Crystal, Symmetry, Method, Remark, Volume [Å³/atom]
CrMoO6, Pm, LDA+U, doubtful: it relaxed to a cell whose proportions differ from the given one's by over 8%, 13.8
HfNF, F-43m, PBEsol, -, 11.2